| crystal | space group | case | theory | result |
|---|---|---|---|---|
| CdSTe (Te content 90%) | P6$_{3}$mc, no. 186 | random solid solution | r²SCAN+rVV10 | average nearest-neighbor distance d(Cd–S) 2.58 Å; average nearest-neighbor distance d(Cd–Te) 2.82 Å |
| GaPAs (As content 50.9%) | F-43m, no. 216 | random solid solution | r2SCAN | average nearest-neighbor distance d(Ga–P) 2.37 Å; average nearest-neighbor distance d(Ga–As) 2.44 Å |
| Sc0.2In1.8Si2O7 | C2/m | random alloy | r2SCAN | average nearest-neighbor distance d(Sc–O) 2.13 Å; average nearest-neighbor distance d(In–O) 2.18 Å |
| SrMg2Sb0.476As1.524 | P-3m1 | random alloy | r²SCAN+rVV10 | average nearest-neighbor distance d(Mg–Sb) 2.82 Å; average nearest-neighbor distance d(Mg–As) 2.69 Å |
| (Ba$_{0.65}$Ca$_{0.35}$)$_{2}$CuO$_{3}$ | Immm, no. 71 | random solid solution | r2SCAN | average nearest-neighbor distance d(Ba–O) 2.72 Å; average nearest-neighbor distance d(Ca–O) 2.56 Å |
| Al$_{0.25}$Pd$_{0.75}$F$_{3}$ | R-3c, no. 167 | random solid solution | r2SCAN | average nearest-neighbor distance d(Al–F) 1.82 Å; average nearest-neighbor distance d(Pd–F) 2.02 Å |
| Al$_{0.75}$Ti$_{0.25}$B$_{2}$ | P6/mmm, no. 191 | random solid solution | r2SCAN | average nearest-neighbor distance d(Al–B) 2.38 Å; average nearest-neighbor distance d(Ti–B) 2.39 Å |
| Sr0.969Ni0.031O | Fm-3m | random alloy | r2SCAN | average nearest-neighbor distance d(Sr–O) 2.58 Å; average nearest-neighbor distance d(Ni–O) 2.62 Å |
| CaV0.25Mn0.75O3 | Pnma | random alloy | r²SCAN+U | average nearest-neighbor distance d(V–O) 1.90 Å; average nearest-neighbor distance d(Mn–O) 1.93 Å |
| GdTi0.25Cr0.75O3 | Pnma | random alloy | r²SCAN+U | average nearest-neighbor distance d(Ti–O) 2.03 Å; average nearest-neighbor distance d(Cr–O) 1.99 Å |
| PdGe0.75Si0.25 | Pnma | random alloy | r2SCAN | average nearest-neighbor distance d(Pd–Ge) 2.58 Å; average nearest-neighbor distance d(Pd–Si) 2.52 Å; mean nearest-neighbour Ge–Ge distance 2.92 Å; average nearest-neighbor distance d(Ge–Si) 2.90 Å; mean nearest-neighbour Si–Si distance 2.89 Å |
| SnSSe (Se content 25%) | Pnma, no. 62 | random solid solution | r²SCAN+rVV10 | average nearest-neighbor distance d(Sn–S) 2.64 Å; average nearest-neighbor distance d(Sn–Se) 2.76 Å |